First-principles data

r2SCAN predicts that C_O defect near the interface between amorphous HfO2 and the amorphous In2O3 beneath it (6.4 angstroms inside the In2O3 (amorphous) from interface 1) (remark: one site in one model; a metastable level in HSE06; the glass itself may hold the carrier; includes a wider rearrangement of the stack; an unsure charge correction; the same calculation in HSE06 missed its lab check) has a transition level above valence band of amorphous In2O3 (+5/+4) of 0.66 eV.